Calculated properties

Crystal, Symmetry, System, Method, Remark, Result
barium lanthanum ruthenium oxide Ba2LaRuO6, P-1, "Mg at the La position, site fraction 1/4", vdW-DF-C09, "not the ground state; doubtful: differences from other cells or methods may come from unequal k-meshes, smearings or other settings", highest spin magnetic moment among all atomic sites 1.714 μB
tungsten cobalt germanide WCoGe, P-62m, "(10-10) surface, 20.7 Å slab", PBEsol, -, total magnetic moment per atom 0.3 μB/atom
PtPd5 intermetallic, C2/m, "(010) surface, 12.4 Å slab", r2SCAN+SOC, -, density of states N(E) averaged over approximately EF ± 0.2 eV 1.957 states/eV per atom
niobium sulfide Nb7S12, C2/m, "nanosheet, thickness 1 layer", LDA, -, density of states N(E) averaged over approximately EF ± 0.2 eV 0.567 states/eV per atom
MgYSc2Cu4 intermetallic, R-3m, "neutral interstitial B atom, 32-atom supercell", HSE06, -, density of states N(E) averaged over approximately EF ± 0.4 eV 0.487 states/eV per atom
Hf2ZrNi4Si4, C2/m, "neutral Ni vacancy, 33-atom cell", PBEsol, -, density of states N(E) averaged over approximately EF ± 0.4 eV 0.400 states/eV per atom
Zr3RhPd2Al3 intermetallic, P-62m, "(10-10) surface, 18.5 Å slab", PET-MAD-S 1.6 (machine-learned potential), -, surface energy per unit area 2.0 J/m2
BiSb5SeTe8, Cm, "sheet, 1 layer", mBEEF, -, theoretical lowest direct bandgap 0.904 eV
Ga4GeSb2Te, I-42m, -, PBEsol, -, incompressibility 51 GPa
CsNa2Bi intermetallic, P-3m1, -, PET-OMAD-S (machine-learned potential), -, atomic volume 38 Å³/atom
KIO2F2 (100), Pca21, 4.1 Å slab, PBEsol, -, theoretical lowest direct bandgap 4.081 eV
magnesium zinc sulfide Mg2ZnS3, Cc, "Sb at the Mg position (site 2 of 2), site fraction 1/12", r2SCAN+D4, -, total spin moment ms of the cell 1 μB; highest spin magnetic moment among all atomic sites 0.330 μB